crystal  symmetry  system  experiment  method  remark  energy of formation [eV per atom]
cubic ordered Si0.5Sn0.5  F-43m  -  -  r2SCAN  doubtful: it includes the strain energy of another functional's geometry  0.15
hexagonal Ti3B2Si  P63/mmc  -  -  PBEsol  -  -0.50
CrNbN2  P-6m2  spins ferromagnetic  -  PBE  doubtful: it includes the strain energy of another functional's geometry  -0.69
B2 ruthenium monoaluminide  Pm-3m  -  formation enthalpy -120 kJ/mol  LDA  -  -0.62
orthorhombic Ti3WSi8  Amm2  -  -  PBEsol  -  -0.51
hexagonal cupric selenide  P63/mmc  NiAs-type before relaxation  CuSe (α, P63/mmc): formation enthalpy -39.5 kJ/mol (298 K)  PET-MAD-S 1.6 (machine-learned potential)  doubtful: it includes the strain energy of another functional's geometry  -0.08
VSnS4  -  sheet  -  vdW-DF-cx  doubtful: it includes the strain energy of another functional's geometry  -0.66
rhombohedral HgPbAsBi  R3m  -  -  rSCAN  doubtful: it includes the strain energy of another functional's geometry  0.17
SiGe  P63/mmc  -  -  PBEsol  -  0.27
MgHgSeTe  Pmm2  -  -  PBEsol  doubtful: it includes the strain energy of another functional's geometry  -0.55
monoclinic InB3Sb4  Pm  -  -  PET-MAD-S 1.6 (machine-learned potential)  -  0.41
stannite copper manganese tin selenide  -  -  -  PBEsol  -  -0.26
monoclinic diniobium pentoxide  P2/m  -  formation enthalpy -454 kcal/mol (high-temperature form, 298 K)  SevenNet-0 (machine-learned potential)  -  -2.55
orthorhombic HfZr2N3  Cmcm  -  -  PBE  doubtful: it includes the strain energy of another functional's geometry  -1.78
monoclinic hafnium(IV) oxide  C2/m  -  HfO2 (phase not stated): formation enthalpy -1140 kJ/mol (293 K)  LDA  doubtful: it includes the strain energy of another functional's geometry  -3.77
orthorhombic rubidium tetrafluoroaluminate  Pmmn  -  -  PBE  -  -3.33